Calculated properties

substitutional Hf on the Zr site in amorphous Cu₅₀Zr₅₀, arithmetic mean over sites | r2SCAN meta-GGA (remark: not checked against measurements; a learned potential made the glass; only 1 site gave a value; sites were chosen for an easy hop of the host's atom) | binding energy to a neighboring Zr vacancy (positive = attractive): -0.09 eV | Em (hop into adjacent Zr vacancy): 0.42 eV